When Sn1 Y1 Zr2 in Cmcm is calculated with DFT (r2SCAN), the V/N is 24.3 Å³ per atom.

We ran a hydrogen-like model (on r²SCAN's band mass) on an interstitial Zn atom (Zn(i)) in Ba2 Ca1 O3 in P-3m1 (remark: a hydrogen-like estimate) and found that its donor level below the CBM is 0.01 eV and its deepest defect level measured from the nearest band edge is 0.02 eV.

When the (10-17) surface of 6R-CaGe2 in R-3m is calculated with r²SCAN+rVV10, the work function φ is 3.89 eV.

We ran r²SCAN+D4 on the Ir1 Mo1 Nb1 S7(100) surface in C2/m and found that its E_surf is 0.22 J/m2.

When the (010) surface of MgZnTe2 in Pmn21 is calculated with DD-RSH-CAM, as a correction to r²SCAN+rVV10, the EA (DD-RSH-CAM) is 3.09 eV and the DD-RSH-CAM ionization potential of the most stable surface is 6.37 eV.

When Hf3CN2 in Immm is calculated with DFT (r2SCAN), the E_form is -1.68 eV atom⁻¹.

When the Ti3 W13(111) surface in Amm2 is calculated with DFT (r2SCAN), the E_surf is 3.21 J/m2.

When Mg(IO3)2 in P3 is calculated with r²SCAN+rVV10, the E_form is -1.02 eV atom⁻¹.